With rev-vdW-DF2, we obtain for the conversion of surface-bound Al(CH₃)₃Cl and RuCl₃ into surface-bound Al(CH₃)₂Cl and Ru(CH₃)Cl₃ on Ru(0001) (remark: this method puts whole depositions too far uphill; a bond is so stretched that an adsorbate may be little more than its pieces) a reaction energy E_rxn, non-interacting separate adsorbates of 0.07 eV.

Calculations on Al(acac)* → Al* + acac* on the Mo(321) surface (acac: acetylacetonate) with RPBE//rev-vdW-DF2 (remark: this method puts whole depositions too far uphill) yield a reaction energy E_rxn, non-interacting separate adsorbates of 0.15 eV.